First-principles data

clean nickel (111) surface, ordered monolayer of the alcohol C8H18O (R-OH → RO* + ½ H2, R = octyl) | rev-vdW-DF2 (remark: this kind of calculation missed its lab check) | optimal packing density among 3.85, 4.81 and 5.5 (lowest energy per molecule) 3.85 molecules/nm²
rutile GeO2, clean (110) surface, ordered monolayer of the thiol C10H5F17S (R-SH → RS* + H*, R = 1H,1H,2H,2H-perfluorodecyl, H* on a surface anion) | r2SCAN+rVV10 on rev-vdW-DF2 geometries (remark: this kind of calculation missed its lab check; sensitive to the slab's thickness) | optimal packing density among 2.24, 2.8 and 3.74 (lowest energy per molecule) 2.24 molecules/nm²